First-principles data

According to r2SCAN+rVV10, averaged at 300 K, tetragonal Hg2SiSe4 (I-4, No. 82) has an average effective mass of holes of 0.88 m_0.
According to a calculation of effective masses (r2SCAN on HSE06+D3's structure, without spin-orbit coupling), SiAsH (Cmc21) has an average effective mass of holes of 1.17 m_0, an electron density-of-states effective mass of 0.74 m_0, an electron effective mass in the lightest direction of 0.15 m_0, an electron effective mass in the heaviest direction of 1.50 m_0, a vertical energy gap from the conduction band edge to the next band up of 1.00 eV and a valence-band DOS effective mass of 2.47 m_0.
At the r2SCAN, averaged at 300 K level, rhombohedral GeTe3I2 (R-3m, No. 166) shows an average effective mass of holes of 0.80 m_0.
According to a calculation of effective masses (r2SCAN on HSE06's structure, without spin-orbit coupling), trigonal magnesium arsenide has an average effective mass of holes of 0.32 m_0, an electron density-of-states effective mass of 0.72 m_0, an electron effective mass in the lightest direction of 0.25 m_0, an electron effective mass in the heaviest direction of 0.34 m_0, a vertical energy gap from the conduction band edge to the next band up of 3.73 eV and a valence-band DOS effective mass of 0.60 m_0.
At the r2SCAN, averaged at 300 K level, tetragonal CaMgGe2N4 (I-4, No. 82) shows an average effective mass of holes of 1.49 m_0.
At the a calculation of effective masses (r2SCAN on HSE06's structure, without spin-orbit coupling) level, stannite Cu2CdGeSe4 (I-42m) shows an average effective mass of holes of 0.74 m_0, an electron density-of-states effective mass of 0.05 m_0, an electron effective mass in the lightest direction of 0.05 m_0, an electron effective mass in the heaviest direction of 0.06 m_0, a vertical energy gap from the conduction band edge to the next band up of 1.87 eV and a valence-band DOS effective mass of 1.78 m_0.
According to r2SCAN, averaged at 300 K, hexagonal Mn2SeS (P-6m2, No. 187) has an average effective mass of holes of 0.42 m_0.
At the r2SCAN+D4, averaged at 300 K level, monoclinic WS4 (Cm, No. 8) shows an average effective mass of holes of 1.46 m_0.
At the r2SCAN, averaged at 300 K level, orthorhombic TlCuHfSe3 (Cmcm, No. 63) shows an average effective mass of holes of 0.54 m_0.
According to a calculation of effective masses (r2SCAN on HSE06's structure, without spin-orbit coupling), Al2Ge2O7 (C2/m) has an average effective mass of holes of 2.75 m_0, an electron density-of-states effective mass of 0.37 m_0, an electron effective mass in the lightest direction of 0.33 m_0, an electron effective mass in the heaviest direction of 0.40 m_0, a vertical energy gap from the conduction band edge to the next band up of 3.84 eV and a valence-band DOS effective mass of 5.82 m_0.
According to r2SCAN+rVV10, averaged at 300 K, triclinic TaSeS3 (P-1, No. 2) has an average effective mass of holes of 0.86 m_0.
At the r2SCAN, averaged at 300 K level, orthorhombic antimony trioxide (Pnma, No. 62) shows an average effective mass of holes of 0.96 m_0.
According to r2SCAN, averaged at 300 K, orthorhombic LiHf2N3 (Cmcm, No. 63) has an average effective mass of holes of 0.383 m_0.
At the a calculation of effective masses (r2SCAN on HSE06's structure, without spin-orbit coupling) level, orthorhombic CdInPS (Pmn2_1, No. 31) shows an average effective mass of holes of 0.39 m_0, an electron density-of-states effective mass of 0.11 m_0, an electron effective mass in the lightest direction of 0.12 m_0, an electron effective mass in the heaviest direction of 0.12 m_0, a vertical energy gap from the conduction band edge to the next band up of 1.53 eV and a valence-band DOS effective mass of 1.22 m_0.
At the r2SCAN, averaged at 300 K level, monoclinic SrCa(TeO3)2 (P2_1/c, No. 14) shows an average effective mass of holes of 1.50 m_0.
At the a calculation of effective masses (r2SCAN on HSE06's structure, without spin-orbit coupling) level, SD-Li2PO2N shows an average effective mass of holes of 11.13 m_0, an electron density-of-states effective mass of 0.59 m_0, an electron effective mass in the lightest direction of 0.57 m_0, an electron effective mass in the heaviest direction of 0.64 m_0, a vertical energy gap from the conduction band edge to the next band up of 1.11 eV and a valence-band DOS effective mass of 15.14 m_0.